First-principles data

orthorhombic silicon phosphide [Cmc21, #36], Se-for-P substitution (Se_P), site 4a at 0 0.0 0.64, in the growth that favours it most by r2SCAN+rVV10 with HSE06 band edges (remark: further charges may be stable) → formation energy at the VBM for charge state +1 -0.15 eV, formation energy at the VBM for charge state 0 1.53 eV, formation energy at the VBM for charge state -1 3.03 eV